First-principles data

| formula | space group | system | method | remark | result |
|---|---|---|---|---|---|
| diamond cubic Si | - | As–vacancy pair (As_{Si}–V_{Si}), Q = 0, S = 1/2, point group ~Cs | PBEsol on HSE06 geometries | - | summed spin population Σρ(As) 0.01 electrons; summed spin population Σρ(Si) 0.99 electrons |
| alpha-quartz SiO2 | - | As–F defect pair (As_{Si}–F_{O}), -1 charge state, S = 1/2, symmetry close to C1 | DD-PBE0 on HSE06 geometries | this charge is never the stable one | summed spin population Σρ(As) 0.70 electrons; summed spin population Σρ(F) 0.03 electrons; summed spin population Σρ(O) 0.26 electrons; summed spin population Σρ(Si) 0.01 electrons |
| zinc-blende GaAs | F-43m | O on the As site (O_{As}), 0 charge state, S = 1/2, near-C3v symmetry | DD-PBE0 on HSE06 geometries | this charge is never the stable one | summed spin population Σρ(As) 0.34 electrons; summed spin population Σρ(Ga) 0.58 electrons; summed spin population Σρ(O) 0.08 electrons |
| monoclinic ZrO2 | P21/c | As on O's site, charge 0, spin 1/2, on the O site with 3 Zr at a mean 2.09 Å, about C1 symmetry | r2SCAN on HSE06 geometries | this charge is never the stable one | summed spin population Σρ(As) 0.55 electrons; summed spin population Σρ(O) 0.33 electrons; summed spin population Σρ(Zr) 0.12 electrons |
| 4H-SiC | P63mc | As on Si's site next to N on C's site, 4H polytype, charge +1, spin 1/2, on the hexagonal site of C and the quasi-cubic site of Si, about Cs symmetry | r2SCAN on HSE06 geometries | - | summed spin population Σρ(As) 0.38 electrons; summed spin population Σρ(C) 0.23 electrons; summed spin population Σρ(N) 0.25 electrons; summed spin population Σρ(Si) 0.14 electrons |